1. InHg2CuS4 (space group I-42m, #121): r2SCAN shear modulus of elasticity 20 GPa, modulus of elasticity in tension 53 GPa
2. Mn2KN2 (space group I4/mmm, #139), (001) surface: RPBE (remark: on (001), next to K and N) activation barrier Ea for dissociating gaseous H2 on the surface, calculated with the RPBE functional 0.303 eV, RPBE transition-state energy for H2 dissociation 0.30 eV, RPBE dissociative adsorption energy of H2 (adjacent fragments) 0.16 eV
3. BaSn3O7 (space group P-62c): HSE06 cell volume per atom 14 Å³ per atom
4. Sc3Al5O12 (space group Ia-3d): HSE06 calculated band gap 5.8 eV
5. PdNaRbSb2 (space group Cmcm, #63): r²SCAN+rVV10 E_form of the lowest-energy stoichiometric antisite pair 0.87 eV
6. Ni4Pr3Ge4 (space group Immm, #71): r2SCAN cell volume per atom 19 Å³ per atom
7. PdNiSi2 (space group P21/m, #11), N at an interstitial site: r2SCAN binding energy Eb of one inserted N atom -0.86 eV, volume occupied by a single inserted N atom 9.1 Å³, M_tot(host cell + one N atom) − M_tot(host cell) 0.00 μ_B
8. Ti2Hf3Ge3 (space group P63/mcm, #193), (0001) surface: PBEsol surface energy σ 2.1 J m⁻²
9. SnCdCuAgSe4 (space group I-4, #82): r2SCAN modulus of elasticity in tension 45 GPa
10. Sn3BaO4 (space group P-62c, #190), Al at an interstitial site: the study of a defect (r²SCAN, against HSE06's band edges) defect formation energy at mid-gap under the most favorable growth conditions 4.20 eV, interstitial formation energy at mid-gap (elemental reference) 0.10 eV
11. Mo4W4V3 (space group C2/m, #12): r2SCAN shear modulus of elasticity 117 GPa, modulus of elasticity in tension 308 GPa
12. Hf3Ge2 (space group P4/mbm, #127), (100) surface: r2SCAN H2O adsorption energy ΔE_ads in the molecular state from r2SCAN -1.13 eV
13. CdBa2Te3 (space group Pnma, #62): r2SCAN ion-clamped dielectric constant (r²SCAN) 6.48
14. GaIn7As8 (space group F-43m, #216): r²SCAN+rVV10 enthalpy of formation -0.4 eV atom⁻¹
15. Cu7Ge (space group Fm-3m, #225), S at an interstitial site: r2SCAN (remark: sensitive to the k-mesh, with the framework broken) binding energy Eb of one inserted S atom -2.37 eV
16. BiCa4Br5 (space group C2/m, #12): r²SCAN+rVV10 bulk elastic modulus 22 GPa